Computed values

Cs2KLi3Se3O12 (Imm2) was studied in DFT-PBEsol, where its average high-frequency dielectric constant equals 2.382 and its direction-averaged n(0) equals 1.544.
A neutral Bi-on-Sc antisite (site 2 of 2) in Sc2BiTe (R3m) (28-atom cell, from the pure elements) was studied in DFT-PBEsol, where its formation energy equals 2.99 eV.